Computed values

[r²SCAN ΔSCF on r²SCAN+rVV10 geometries] α-cristobalite SiO2(101) slab with single (Q3) silanols at a coverage of 4.9 nm⁻², C atom (in C9H24HfN3O3; bonded to 3 H and N; one of 3 alike) of the adsorbed product of the step O-Hf(NEtMe)3* + O3 → O-Hf(NEtMe)2(NMeCHMe-OOOH)* (earlier: Hf(NEtMe)4 binds at O-H and loses NEtMe as HNEtMe), surface coverage 0.61 nm⁻² (remark: not checked against measurements; the product may have lower forms): C 1s CLS (reference: C bound to 3 H and 1 N in gas-phase TEMAHf) = 0.06 eV, initial-state contribution to the C 1s core-level shift relative to C bonded to 3 H and N in gas-phase Hf(NEtMe)4 = 0.49 eV, final-state component of ΔBE(C 1s) vs. C bound to 3 H and N in Hf(NEtMe)4(g) = -0.43 eV